Calculated properties

A surface Hf atom (bonded to 4 O and 2 F, and to Cl of the adsorbate; 0.9 Å below the adsorbate-free surface's top heavy atom) beside reacted SiMe3Cl (split into C3H9Si (on O) and Cl (on Hf)) on fluorine-terminated m-HfO2(001) with a bridging F density of 7.6 nm⁻² (at a coverage of 0.95/nm²) was studied in r2SCAN on r2SCAN+rVV10 geometries (remark: one of several forms of this termination; the surface is metastable, as it has a lower form; other products may be lower), where its ground-state q_Bader(Hf) equals 2.67 e and its final-state Bader charge of Hf, including the core-hole charge equals 2.79 e.